Task: estimate the HSE06 result for interstitial O near the a-ZrO₂/a-Al₂O₃ interface (2.6 Å from interface 2 in a-Al₂O₃, coordinated by 2 Al and 1 O in the +2 charge state and by 3 Al in the -2 charge state) (remark: one site in one model; a metastable level; the defect moves or rebonds away from this site; its depth differs with its charge; this method missed its lab check).
Answer: (0/-1) charge transition level above the a-ZrO₂ VBM 2.17 eV, EC − Et (0/-1, a-ZrO₂) 2.90 eV, (0/-1) charge transition level above the a-Al₂O₃ VBM 1.86 eV and EC − Et (0/-1, a-Al₂O₃) 3.58 eV